Calculated properties

CsAgH4N2 (Pm) was studied in PET-OMAD-S (machine-learned potential) (remark: without LO-TO splitting), where its highest Γ-point phonon frequency equals 3269 1/cm.

Within PBEsol, Ti4Zn (I4/mmm) (remark: without LO-TO splitting) is found to have a highest Γ-point phonon frequency of 263 1/cm.

Within Stillinger-Weber (force field), Hg6S5Se (P31m) (remark: without LO-TO splitting) is found to have a highest Γ-point phonon frequency of 347 1/cm.

Within HSE06, Ba2Y2LiAg3 (I4mm) (-1.5% [001] uniaxial strain) (remark: without LO-TO splitting) is found to have a highest Γ-point phonon frequency of 288 1/cm.

Ta2P3 (P-6m2) (at the lattice parameters of Mo2P3) was studied in HSE12s (remark: without LO-TO splitting), where its highest Γ-point phonon frequency equals 691 1/cm.

Ni2CuAl (Pmmm) was studied in r2SCAN (remark: without LO-TO splitting), where its highest Γ-point phonon frequency equals 340 1/cm.

Within PBEsol, Al2AsSb (P3m1) (-2.4% biaxial strain in the (10-10) plane) (remark: without LO-TO splitting) is found to have a highest Γ-point phonon frequency of 371 1/cm.

Sn7STe6 (R-3m) was studied in PBEsol (remark: without LO-TO splitting), where its highest Γ-point phonon frequency equals 184 1/cm.

Within CHGNet 0.3.0 (machine-learned potential), Ga5N3As2 (R3m) (ε_biax = -1% in the (10-10) plane) (remark: without LO-TO splitting) is found to have a highest Γ-point phonon frequency of 509 1/cm.

Within SevenNet-0 (machine-learned potential), WFe3Si2 (P4/mmm) (remark: doubtful: it relaxed to a cell whose proportions differ from the given one's by over 8%; without LO-TO splitting) is found to have a highest Γ-point phonon frequency of 368 1/cm.

Pd5Li (Cmmm) was studied in HSE06 (remark: without LO-TO splitting), where its highest Γ-point phonon frequency equals 347 1/cm.

ZrAl2Si (I4/mmm) was studied in SevenNet-l3i5 (machine-learned potential) (remark: without LO-TO splitting), where its highest Γ-point phonon frequency equals 360 1/cm.